Crystal, Space group, Method, Result
SrAgRhF6, "P312, #149", r²SCAN, field gradient Vzz (Rh) -0.56 ×10²¹ V/m²; field gradient's asymmetry (Rh) 0.00; field gradient Vzz (F) 13.5 ×10²¹ V/m²; field gradient's asymmetry (F) 0.34
ScTa2Pt9, "P4/mmm, #123", r²SCAN, "electrons per atom (filled shells, Sc 3d) 1.8; band centre from the Fermi level (filled shells, Sc 3d) -4.09 eV; electrons per atom (filled shells, Ta 5d) 3.8; band centre from the Fermi level (filled shells, Ta 5d) -4.70 eV; electrons per atom (filled shells, Pt 5d) 8.9; band centre from the Fermi level (filled shells, Pt 5d) -4.56 eV"